Task: estimate the r2SCAN+U result for Sr4MnTiO8 in Cmmm.
Answer: unsigned quadrupole coupling constant (QCC) of Ti 12.9 MHz and highest ν_NQR(Ti) 2.77 MHz

Task: estimate the DFT (r2SCAN) result for Zr6CoGa2 in P-62m.
Answer: unsigned quadrupole coupling constant (QCC) of Ga 38.1 MHz and highest ν_NQR(Ga) 19.1 MHz

Q: What does DFT (r2SCAN) give for Nb8Fe2PdSb4 in I-42m?
A: The unsigned quadrupole coupling constant (QCC) of Sb is 64.7 MHz and the highest ν_NQR(Sb) is 19.3 MHz.

Q: What does DFT (r2SCAN) give for CuScOTe in P4/nmm?
A: The unsigned quadrupole coupling constant (QCC) of Sc is 26.4 MHz, the highest ν_NQR(Sc) is 5.67 MHz, the EFG Vzz (O) is 0.006 ×10²¹ V/m², the O-site field-gradient asymmetry parameter is 0.00, the unsigned quadrupole coupling constant (QCC) of O is 0.0036 MHz and the highest ν_NQR(O) is 0.0011 MHz.

Q: What does r2SCAN+rVV10 give for CaIn3Bi2 in C2/c?
A: The unsigned quadrupole coupling constant (QCC) of Bi is 334 MHz and the highest ν_NQR(Bi) is 55.4 MHz.

Task: estimate the DFT (r2SCAN) result for Sc3BBi in Cmmm.
Answer: unsigned quadrupole coupling constant (QCC) of Bi 39.4 MHz and highest ν_NQR(Bi) 6.43 MHz

Q: What does r2SCAN+rVV10 give for PbRhH2F8 in C2/m?
A: The unsigned quadrupole coupling constant (QCC) of H is 0.153 MHz and the highest ν_NQR(H) is 0.116 MHz.

Task: estimate the DFT (r2SCAN) result for Li2TaNbO4 in P-6m2.
Answer: unsigned quadrupole coupling constant (QCC) of Ta 1148 MHz, highest ν_NQR(Ta) 246 MHz, EFG Vzz (Nb) 3.17 ×10²¹ V/m², Nb-site field-gradient asymmetry parameter 0.00, unsigned quadrupole coupling constant (QCC) of Nb 24.5 MHz and highest ν_NQR(Nb) 4.09 MHz

Q: What does DFT (r2SCAN) give for Sc2MgNb in Cmmm?
A: The unsigned quadrupole coupling constant (QCC) of Mg is 7.18 MHz, the highest ν_NQR(Mg) is 2.09 MHz, the EFG Vzz (Nb) is -6.00 ×10²¹ V/m², the Nb-site field-gradient asymmetry parameter is 0.42, the unsigned quadrupole coupling constant (QCC) of Nb is 46.4 MHz and the highest ν_NQR(Nb) is 7.63 MHz.

Task: estimate the r2SCAN+rVV10 result for BaBi in C2/m.
Answer: unsigned quadrupole coupling constant (QCC) of Bi 1024 MHz and highest ν_NQR(Bi) 171 MHz

Task: estimate the DFT (r2SCAN) result for CsNa3Li12Ge4O16 in I4/m.
Answer: unsigned quadrupole coupling constant (QCC) of Ge 16.8 MHz and highest ν_NQR(Ge) 2.80 MHz

Task: estimate the DFT (r2SCAN) result for ZnAlCrS4 in Imma.
Answer: unsigned quadrupole coupling constant (QCC) of Al 0.605 MHz, highest ν_NQR(Al) 0.181 MHz, EFG Vzz (Cr) -0.47 ×10²¹ V/m², Cr-site field-gradient asymmetry parameter 0.77, unsigned quadrupole coupling constant (QCC) of Cr 1.71 MHz and highest ν_NQR(Cr) 0.939 MHz

Task: estimate the r2SCAN+U result for MnInCrO4 in Imma.
Answer: unsigned quadrupole coupling constant (QCC) of In 120 MHz, highest ν_NQR(In) 19.0 MHz, EFG Vzz (Cr) 1.22 ×10²¹ V/m², Cr-site field-gradient asymmetry parameter 0.73, unsigned quadrupole coupling constant (QCC) of Cr 4.42 MHz and highest ν_NQR(Cr) 2.40 MHz

Q: What does DFT (r2SCAN) give for RuInSn in P4/nmm?
A: The unsigned quadrupole coupling constant (QCC) of In is 139 MHz, the highest ν_NQR(In) is 23.1 MHz, the EFG Vzz (Sn) is -8.29 ×10²¹ V/m² and the Sn-site field-gradient asymmetry parameter is 0.00.

Q: What does DFT (r2SCAN) give for La2Pd5Ge in I4mm?
A: The unsigned quadrupole coupling constant (QCC) of Ge is 23.0 MHz and the highest ν_NQR(Ge) is 3.83 MHz.

Q: What does DFT (r2SCAN) give for ScVNi2Sn2 in Pmn21?
A: The unsigned quadrupole coupling constant (QCC) of V is 2.40 MHz and the highest ν_NQR(V) is 0.509 MHz.